Calculations on the band of the antisymmetric Si-O stretch of O bonded to two Si (the higher in wavenumber of 2 such; one mode per cell) at the reacting site after the step O-H* + O-SiCl3* → (O)2SiCl2* + HCl (earlier: SiCl4 binds at O-H and loses Cl as HCl) on amorphous SiO2 with 4.1 OH per nm² (1.5 nm² cell) with r2SCAN+rVV10 (remark: one small patch, and a learned potential made the glass; the product may have lower forms) yield a mean length of the stretching bonds of 1.626 Å, a Cartesian force constant between the bond's two atoms (along the bond) of 25.7 eV/Å² and a share of the named motion in the band of 77 %. Calculations on the band of the symmetric Mo-O stretch of O bonded to Mo (one mode per cell) at the reacting site after the step N-H* + MoO2Cl2 → N-MoO2Cl* + HCl on NH$_2$/H-terminated Si(100)-(2×1) (one of each per dimer, all NH$_2$ on the same side of the dimer row) (lateral cell size 1.2 nm²) with DFT-PBEsol (remark: the product may have lower forms) yield a mean length of the stretching bonds of 1.698 Å.